Calculated properties

| formula | symmetry | case | method | remark | result | experiment |
|---|---|---|---|---|---|---|
| NbTaSc2Li4S8 | C2/m | - | PET-OMAD-S (machine-learned potential) | - | formation energy -1.5 eV per atom | - |
| 2H-SnS2 | P-3m1 | sheet, 1 ML | HSE06@PBE | - | calculated band gap 2.4 eV | SnS2 (P-3m1): band gap = 2.27 eV (monolayer) |
| ZrO2 | P42/nmc | (100) surface, 21.7 Å film | PBEsol | doubtful: it includes the strain energy of another functional's geometry | surface energy 1.1 J/m² | ZrO2 (tetragonal, P42/nmc): mean surface energy = 0.9 J/m² (nanostructure, surface enthalpy, nanocrystalline samples, area from XRD crystallite size, oxide melt solution calorimetry) |
| RhB | P6_3/mmc | substitutional S impurity at the B site, 1-in-16 replacement | MACE-MPA-0 (machine-learned potential) | - | substitution energy 1.7 eV | - |
| spinel CdGa2O4 | Fd-3m | neutral H interstitial, 28-atom cell, from the pure elements | MACE-MPA-0+D3(BJ) (machine-learned potential) | - | formation energy 0.6 eV | - |
| GaAl3O6 | R3 | F substituting for O (site 1 of 2), 1 in 24 | SevenNet-l3i5 (machine-learned potential) | - | substitution energy 1.0 eV | - |
| Pd | - | (10-10) film, roughly 9 Å in thickness, outermost Pd sites occupied by Co | PBE | - | magnetic moment 1.1 μB per atom | - |
| GaNO4 | I-4 | (100) facet, film 6.8 angstroms in thickness | PBE | - | calculated band gap 2.5 eV | - |
| spinel MoNa2O4 | - | substitutional Nb impurity at the Mo site, 1-in-4 replacement | PBEsol | - | net spin moment of the cell 1 μB; largest spin moment on one atom 0.178 μB | - |
| ordered In0.5Ga0.5P | Pmn2_1 | (100) facet, film 4.0 angstroms in thickness | LDA | - | electron affinity 4.0 eV | - |
| ThCr2Si2-type Pd2LaAs2 | - | (100) facet, film 10.6 angstroms in thickness | RPBE | doubtful: it includes the strain energy of another functional's geometry | surface energy 0.8 J/m² | - |
| CuAgMg2Sb2 | R3m | neutral Sb antisite on the Ag site, 24-atom supercell, elemental reference states | PET-OMat-S (machine-learned potential) | - | formation energy 1.9 eV | - |
| Ni2Sc | Fd-3m | neutral N interstitial, supercell of 24 atoms | LDA | - | density of states within about 0.4 eV of the Fermi level 0.688 states/eV per atom | - |
| AgCa2Si | - | (010) film, approximately 8 Å thick, indexed in the ordered unit cell, with Au on the outermost Ag sites | PBE | - | density of states within about 0.2 eV of the Fermi level 0.500 states/eV per atom | - |
| Nb2TaN3 | Amm2 | substitutional Hf impurity at the Ta site, 1-in-5 replacement | PBEsol | - | density of states within about 0.4 eV of the Fermi level 0.232 states/eV per atom | - |
| Li3Cl2Br | P3m1 | Se substituting for Br (site 1 of 2), 25% Se | PBE0 | doubtful: the moment doesn't fit the electron count, so bands are partly filled on this k-mesh | calculated widest gap near the Fermi level 2.817 eV; calculated gap between filled and empty levels 0.000 eV; net spin moment of the cell 0.778 μB; largest spin moment on one atom 0.511 μB | - |
| Al4SrO7 | C2/c | neutral Al vacancy (site 2 of 2), supercell of 24 atoms | PBEsol | - | mean outward shift of the defect site's first shell of neighbours 0.196 Å; largest shift of a host atom 0.492 Å | - |
| AuNa3S2 | R-3c | substitutional As impurity at the S site, doped with 25% arsenic | PBE+D3(BJ) | - | net spin moment of the cell 1 μB; largest spin moment on one atom 0.234 μB | - |
| Ti2FeS4 | C2/m | - | r²SCAN+rVV10 | - | density of states within about 0.2 eV of the Fermi level 0.480 states/eV per atom | - |
| ordered TaAs0.5P0.5 | Imm2 | (010) facet, film 5.1 angstroms in thickness | PBEsol | doubtful: it includes the strain energy of another functional's geometry | surface energy 2.8 J/m² | - |
| Ag2Se | Cmcm | (100) facet, film 4.5 angstroms in thickness | HSE06@PBE | - | electron affinity 3.5 eV | - |
| Al6Co | C2/m | (100) facet, film 4.3 angstroms in thickness | PBEsol | - | work function 4.3 eV | - |
| VNbTaN3 | Amm2 | - | BLYP | doubtful: it includes the strain energy of another functional's geometry | formation energy -1.0 eV per atom | - |
| Pd2Co5 | C2/m | - | EAM (force field) | - | volume 12 Å³ per atom | - |